First-principles data

crystal, symmetry, case, method, remark, formation energy from the elements [eV/atom]
monoclinic Ir₄In₃Pb₃, P2/c, 2:2 superlattice, OFR2, doubtful: it includes the strain energy of another functional's geometry, 0.03